crystal & symmetry & case & theory & result \\
\hline
LaSbS$_{3}$ & P2$_{1}$2$_{1}$2$_{1}$ & elements: metals & r2SCAN & lowest antisite pair formation energy 0.55 eV \\
CuHf$_{5}$Sb$_{3}$ & P6$_{3}$/mcm & - & r2SCAN & theoretical density 12.16 g/cm^3; energy above the convex hull of competing phases -22 meV/atom; atomization energy per atom 5.36 eV per atom; D(E$_{F}$) 0.42 per eV per atom \\
GdAg$_{3}$Se$_{3}$ & No. 148 & (0001)-oriented surface & r2SCAN & surface energy per unit area 0.2 J m-2 \\
CdZnSe2 & I-42d & - & r2SCAN+rVV10 & average volume per atom 25 Å^3/atom \\
CuBC4N4 & P-43m & interstitial H & the study of a defect in DD-RSH-CAM (with r2SCAN's lattice and size correction) & DD-RSH-CAM donor ionization energy 4.92 eV; defect acceptor level above the VBM (DD-RSH-CAM) 5.38 eV; deepest defect level from the nearest band edge (DD-RSH-CAM) 2.69 eV; DD-RSH-CAM formation energy of H_i⁺ at the VBM referenced to H$_{2}$ gas -1.23 eV \\
TaMnO$_{4}$ & P-1 & - & r2SCAN & average volume per atom 11 Å^3/atom \\
AgCd2AlS4 & Pmn21 & - & r2SCAN+rVV10 & average volume per atom 23 Å^3/atom \\
Zn$_{5}$Rh$_{6}$Mn & Cmmm & - & r2SCAN & theoretical density 10.34 g/cm^3; energy above the convex hull of competing phases -3 meV/atom; atomization energy per atom 4.03 eV per atom; D(E$_{F}$) 0.54 per eV per atom \\